r2SCAN gives an O atom (bonded to 1 In, 1 Ga and 1 Zn; 3.79 Å from the defect) at interstitial H (charge -1; as a hydroxyl; nearest metals Ga at 2.4 Å, Zn at 2.6 Å, In at 3.0 Å, Ga at 3.1 Å and Zn at 3.3 Å) in amorphous In-Ga-Zn oxide (In:Ga:Zn = 1:3:2) (remark: such values missed their lab check; a learned potential made the glass; metals trap two of the electrons, and in HSE06 such forms are almost never as stable as charge +1; includes a lasting rearrangement of the glass) a quadrupole coupling C_Q of ¹⁷O of 5.85 MHz and a field-gradient asymmetry η of 0.50.
optB88-vdW//rev-vdW-DF2 gives the reaction Hf(NH2)Cl3* → Hf(NH)Cl3* + H* on Hf/N-terminated HfN(100) (remark: the same calculation in rev-vdW-DF2 missed its lab check; the program warned about an electronic state) an activation barrier from the adsorbed reactant of 1.37 eV.
r2SCAN+rVV10 predicts that the removal of one surface atom as SiBr3(g) on initially bare Si0.5Ge0.5(100), with buckled dimers (p(2×2)), after adsorbing 13.1 Br per nm² (1.23 nm² cell) (remark: not checked against measurements; a rebuilt layer, which a real surface needn't reach; an upper bound; one random arrangement of the alloy) has a removal energy (at the easiest site found, with any ligands taken from the surface) of 2.49 eV.
HSE06 predicts that Cl<sub>i</sub> in periclase (magnesia) (with the pure elements as reservoirs) (remark: a lower state may be missing; the guest may have taken a host atom's site; not checked against measurements) has a formation energy with Fermi level in mid gap of 6.85 eV, a most stable charge with Fermi level in mid gap of 1 e and a formation energy with Fermi level at valence band top (charge +1) of 3.58 eV.
rev-vdW-DF2 gives the elementary step *Ti(N(CH<sub>3</sub>)<sub>2</sub>)3 → *Ti(N(CH<sub>3</sub>)<sub>2</sub>)2 + *N(CH<sub>3</sub>)<sub>2</sub> over the Al-terminated Al<sub>3</sub>Ti (110) facet (remark: this method missed its lab check; the program warned about an electronic state) an activation barrier from the adsorbed reactant of 1.02 eV.
LAK ΔSCF on r2SCAN geometries gives an In atom (neighbours O at 2.12, 2.14, 2.20 and 2.25 Å; H at 1.87 Å; nearest metal Zn at 2.98 Å; 1.87 Å from the defect) at an O vacancy holding one H (charge +1; as H on metal; the missing O was bonded to 2 In and 2 Zn; nearest metals In at 2.0 Å, Zn at 2.2 Å, Zn at 2.2 Å, In at 2.6 Å and Zn at 3.2 Å) in amorphous InGaZnO4 (remark: not checked against measurements; a learned potential made the glass; without the cell's charged background, about 0.2 eV higher per unit of positive charge) a core-level In 3d binding-energy shift (relative to its element's mean in the defect-free film) of 0.64 eV.
r2SCAN+rVV10 predicts that one CH4 molecule in compacted SiO<sub>2</sub> glass (at one cell's lowest site, centred 2.91 Å from the nearest atom of the undisturbed glass, closest contact H to O 2.46 Å) (remark: not checked against measurements; the glass is a bond-switching model) has a solution energy (from the free gas, negative if bound) of -0.15 eV and a zero-point correction to the solution energy of 0.08 eV.
r2SCAN+rVV10//rev-vdW-DF2 gives SiH<sub>3</sub>* → SiH<sub>2</sub>* + H* on Ru/Si-terminated RuSi(110) with the CsCl structure (remark: not checked against measurements) a reaction energy (each species adsorbed separately) of 0.36 eV.
scalar-relativistic r2SCAN gives an isolated Si⁰–V⁰ atom pair (lowest electronic state found, the interaction energy over the bare nuclei's repulsion) (remark: not checked against measurements; r2SCAN's free V atom has a configuration that isn't the lowest in CCSD(T)) a screening function (0.8 Å apart) of 0.0299, a screening function (0.9 Å apart) of 0.0209, a screening function (1 Å apart) of 0.0141, a screening function (1.1 Å apart) of 0.00954, a screening function (1.2 Å apart) of 0.00647 and a screening function (1.3 Å apart) of 0.00439.
rev-vdW-DF2//r2SCAN+rVV10 gives the reaction Ru(tmm)(CO)3 → Ru(tmm)(CO)2* + CO (Ru(tmm)(CO)3 = tricarbonyl(trimethylenemethane)ruthenium) at a full inhibitor layer of hexafluoroacetylacetone (enol) (bound by Hhfac + NH2* → C5HO2F6* + NH3; 1.7 per nm²) on amorphous Si<sub>3</sub>N<sub>4</sub> film surface with NH<sub>2</sub> and NH site densities of 4.3 and 4.3 nm⁻², respectively (1.16 nm² cell) (remark: not checked against measurements; an unconfirmed saddle; its edge-sharing tetrahedra may be unusually reactive; one patch of a glass that a learned potential made; the slab has a lower form) a transition-state energy (relative to the separated reactants) of 2.15 eV, an activation barrier (from the adsorbed state) of 2.59 eV and a shift of the transition-state energy by the inhibitor (inhibited less uninhibited surface, each at its best site) of 1.17 eV.
LDA predicts that Ba-doped m-HfO<sub>2</sub> (P21/c), 6.25 cat% Ba, with 3.12% compensating O vacancies (clamped to the polar phase's (001) plane at +2% biaxial strain, in its own lowest orientation, one quasi-random Hf30Ba2O62 cell) (remark: not checked against measurements) has a mean static permittivity (at fixed strain) of 18.3, a static permittivity normal to the film (at fixed strain, with its long axis in the film's plane and its twofold axis in the film's plane) of 21.0, a mean optical permittivity of 4.91, a lowest principal static permittivity (at fixed strain) of 15.7, a middle principal static permittivity (at fixed strain) of 18.1 and a highest principal static permittivity (at fixed strain) of 21.1.
LAK on r2SCAN geometries predicts that an O atom (bonded to 2 In and 1 Ga; 3.66 Å from the defect) at interstitial H (charge -1; as H on metal; nearest metals Zn at 1.7 Å, Ga at 1.9 Å, Zn at 2.6 Å, Ga at 2.9 Å and In at 3.0 Å) in amorphous In-Ga-Zn oxide (In:Ga:Zn = 1:2:1) (remark: such values missed their lab check; a learned potential made the glass; usually not the lowest form at this charge; includes a lasting rearrangement of the glass) has a quadrupole coupling C_Q of ¹⁷O of 4.58 MHz.
B2GP-PLYP-D3(BJ)//ωB97X-D3(BJ) gives dissociative ionization of gaseous PH<sub>2</sub>(NCO) by electron impact to give PH<sub>2</sub> + NCO⁺ + 2 e⁻ (remark: not checked against measurements) a thermochemical threshold energy at 0 K of 15.34 eV.
rev-vdW-DF2//r2SCAN+rVV10 gives the reaction O-H* + HfCp(OMe)3 → O-Hf(OMe)3* + CpH (HfCp(OMe)3 = (cyclopentadienyl)trimethoxohafnium) on amorphous TiO<sub>2</sub> with 4.1 OH per 100 Å² of surface (1.46 nm² cell) (remark: r2SCAN+rVV10 missed its lab check on barriers; a higher saddle may lie on the way; one patch of a glass that a learned potential made) an activation barrier (from the adsorbed state) of 0.90 eV and a transition-state energy (relative to the separated reactants) of -0.97 eV.
PBEsol predicts that interstitial O at the coincidence interface of tetragonal WSi2(110) with Si-terminated 3C-SiC(111) (one solute atom per 0.71 nm², matched at 4:9 surface cells, rotated by 0.2°, SiC strained by -1.7% and -2.5%) (remark: the same calculation in r2SCAN missed its lab check; an idealized interface, with no sites tried inside the SiC; includes a transfer of charge that parted faces wouldn't have) has a Rice-Wang change in the work of separation per solute atom (negative if embrittling) (solute on the SiC fracture surface) of -1.23 eV.
r2SCAN+rVV10//rev-vdW-DF2 gives the reaction CH3C(CH)NCCHN* → CH3C(CH)NC* + HCN* on Co/Si-terminated CoSi(100) (remark: the same calculation in rev-vdW-DF2 missed its lab check; the slab's lower magnetic state isn't used) an activation barrier from the adsorbed reactant of 1.18 eV.